Computed values

Gd2 Lu1 Ni9 (R3̄m, No. 166) was studied in r2SCAN, where its formation enthalpy equals -0.34 eV/atom.
N32 Sr32 V7 Zr1 (P1, No. 1) was studied in r2SCAN, where its formation enthalpy equals -1.11 eV/atom.
La2OSe2 (P21/c) was studied in r2SCAN, where its formation enthalpy equals -2.88 eV/atom.
Within r2SCANh, Hf1 Nb2 O24 P6 Sn1 (R3, No. 146) is found to have a formation enthalpy of -2.65 eV/atom.
CuW7(P2O7)8 (P-1) was studied in r2SCAN+U, where its formation enthalpy equals -2.29 eV/atom.
Nd1 O32 Zr15 (P1, No. 1) was studied in PBEsol, where its formation enthalpy equals -3.45 eV/atom.
Al1 Lu15 O16 Se8 (Cm, No. 8) was studied in r2SCANh, where its formation enthalpy equals -3.31 eV/atom.
Nb1 V1 W2 (Immm, No. 71) was studied in r2SCAN, where its formation enthalpy equals -0.04 eV/atom.
Within HSE06, A-site-ordered perovskite SrCu₃Sn₄O₁₂ is found to have a formation enthalpy of -1.53 eV/atom.
Au2 Zr1 (I4/mmm, No. 139) was studied in r2SCAN, where its formation enthalpy equals -0.63 eV/atom.
Within r2SCAN+rVV10, O7 P4 (P2₁/c, No. 14) is found to have a formation enthalpy of -1.81 eV/atom.
Within r2SCAN, C4 Nb1 Ta3 (Cmmm, No. 65) is found to have a formation enthalpy of -0.68 eV/atom.
Mg5 S4 Se1 (I4/mmm, No. 139) was studied in r2SCAN+rVV10, where its formation enthalpy equals -1.65 eV/atom.
Cu3 Tb8 Te16 (P1, No. 1) was studied in r2SCAN+rVV10, where its formation enthalpy equals -1.26 eV/atom.
Cu2BeSnTe4 (I-4) was studied in HSE06, where its formation enthalpy equals -0.32 eV/atom.
Nb1 O8 P2 Rb1 (C2/m, No. 12) was studied in HSE06, where its formation enthalpy equals -2.52 eV/atom.
Ga3 Ru1 Sm3 (Cmcm, No. 63) was studied in r2SCAN+rVV10, where its formation enthalpy equals -0.60 eV/atom.
CeNi (Cmcm) was studied in r2SCAN, where its formation enthalpy equals -0.26 eV/atom. In the lab, it shows a formation enthalpy of -60.6 kJ/mol (298 K, high temperature calorimetry).
Ta4BS5 (C2/m) was studied in r2SCAN+rVV10, where its formation enthalpy equals -1.17 eV/atom.
As1 Cd1 In1 S1 (R3m, No. 160) was studied in r2SCAN+rVV10, where its formation enthalpy equals -0.56 eV/atom.
Within HSEsol, O12 Sc4 Ti3 (P1̄, No. 2) is found to have a formation enthalpy of -3.58 eV/atom.
Within PBEsol, O1 Sc1 (Pmmn, No. 59) is found to have a formation enthalpy of -2.98 eV/atom.
Cs8 F48 H8 Hg7 Ni1 (Cm, No. 8) was studied in r2SCAN, where its formation enthalpy equals -1.75 eV/atom.
Cd1 Gd1 Rb1 Se3 (Cmcm, No. 63) was studied in r2SCAN+rVV10, where its formation enthalpy equals -1.56 eV/atom.
Ag6 Rb1 Te2 (P4/mmm, No. 123) was studied in r2SCAN+rVV10, where its formation enthalpy equals -0.26 eV/atom.
Within r2SCAN, Ni1 Pd3 Si4 (P2₁/m, No. 11) is found to have a formation enthalpy of -0.48 eV/atom.
Ba12 O48 Pt1 Sr4 Ti15 (Cm, No. 8) was studied in r2SCANh, where its formation enthalpy equals -3.33 eV/atom.
Within r2SCAN, Si1 Zr1 (Fm3̄m, No. 225) (no spin) is found to have a formation enthalpy of -0.75 eV/atom. Measurements on Si1 Zr1 (FeB type, Pnma) find a formation enthalpy of -37 kcal/mol (298 K).
Within r2SCANh, Cd1 Te5 Zn4 (I4̄, No. 82) is found to have a formation enthalpy of -0.62 eV/atom.
Within r2SCAN, In2 Ni21 P6 (Fm3̄m, No. 225) is found to have a formation enthalpy of -0.41 eV/atom.
Ca2Sb2O7 (Imma) was studied in HSE06, where its formation enthalpy equals -2.18 eV/atom.
Bi2 S2 Se1 (Pnma, No. 62) was studied in r2SCAN+rVV10, where its formation enthalpy equals -0.45 eV/atom.